Compound & Case & Functional & Remark & Initial-state O 1s binding-energy shift (relative to its element's mean in the defect-free film) [eV] & Initial-state O 1s binding-energy shift (relative to the same atom without the defect) [eV] \\
\hline
InGaZnO$_4$ with an amorphous structure & O atom (bonded to 3 In and 1 Zn; 2.53 Å from the defect) at an O vacancy with one H 3.4 Å away (charge -1; as H on metal; the missing O was bonded to 3 In and 1 Ga; the metals nearest to the vacant site are Ga at 1.5 Å, Zn at 1.9 Å, Ga at 2.2 Å, Zn at 3.2 Å and Ga at 3.3 Å) & DFT (r2SCAN) & not checked against measurements; a learned potential made the glass; metals trap two of the electrons, and in HSE06 such forms are almost never as stable as charge +1; without the cell's charged background, about 0.2 eV higher per unit of positive charge; with the core hole its sign may differ & -0.60 & -0.10 \\
amorphous In-Ga oxide (In:Ga = 3:1) & O atom (bonded to 3 In and 1 Ga; 3.71 Å from the defect) at interstitial H (charge -1; as a hydroxyl; nearest metals In at 2.5 Å, In at 2.5 Å, In at 2.6 Å, In at 2.8 Å and In at 3.2 Å) & DFT (r2SCAN) & not checked against measurements; a learned potential made the glass; metals trap two of the electrons, and in HSE06 such forms are almost never as stable as charge +1; includes a lasting rearrangement of the glass; without the cell's charged background, about 0.2 eV higher per unit of positive charge; with the core hole its sign may differ & 0.40 & -0.08 \\